Computed values

We ran r2SCAN+rVV10 on an O atom (in C11H10Co2O5; bonded to C, and to W of the surface; one of 2 alike) of the adsorbed product of the step CCTBA → CO* + C11H10Co2O5* (CCTBA dissociates at its Co-C bond) on bare W(110) surface (coverage 0.88 × 10¹⁴ cm⁻²) (remark: the product may have lower forms) and found that its d_O-C is 1.27 Å, its O–W bond length to the surface is 2.14 Å and its vertical distance above the highest heavy atom of the adsorbate-free surface is 2.2 Å. When an O atom (bonded to C, and to Al of the surface) of intact adsorbed acetic acid on AlN(0001) with a 3:4 ratio of adsorbed F to top-layer Al (coverage 1.00 × 10¹⁴ cm⁻²) is calculated with r2SCAN+rVV10 (remark: the slab has an unscreened polarization field; a bond of the surface opens), the d_O-C is 1.23 Å, the O–Al bond length to the surface is 1.87 Å and the vertical distance above the highest heavy atom of the adsorbate-free surface is 0.0 Å. We ran r2SCAN+rVV10 on an O atom (in CO; bonded to C) of the adsorbed product of the step W(CO)6 → W(CO)5* + CO* on bare Pt(111) surface (coverage 0.94 × 10¹⁴ cm⁻²) (remark: the program warned about the relaxation's electronic state; the product may have lower forms) and found that its d_O-C is 1.18 Å and its vertical distance above the highest heavy atom of the adsorbate-free surface is 2.6 Å. We ran r2SCAN+rVV10 on an O atom (in CO2; bonded to C) of reacted CO2 (inserted into a surface Si-Si bond) on Si(100)-(2×1), with one NH2 and one H on each dimer, and every NH2 on the same side of the row (coverage 0.85 per nm²) (remark: other products may be lower) and found that its d_O-C is 1.21 Å and its vertical distance above the highest heavy atom of the adsorbate-free surface is 1.0 Å.